Computed values

## TiMoN₂ [#187]
GGA-PBEsol results
density of states within about 0.2 eV of the Fermi level: 0.342 states/eV per atom
mean Fermi velocity: 2.085 10⁵ m/s
shear modulus (Hill average): 228.3 GPa
Young's modulus (Hill average): 557.3 GPa
elastic constant C11: 616.3 GPa
elastic constant C12: 205.5 GPa

## Pd3Cu3Sn2 [P-6m2]
GGA-PBEsol results
density of states within about 0.2 eV of the Fermi level: 0.408 states/eV per atom
shear modulus (Hill average): 47.19 GPa
Young's modulus (Hill average): 128.3 GPa
elastic constant C11: 200.3 GPa
elastic constant C12: 122.6 GPa
elastic constant C13: 118.3 GPa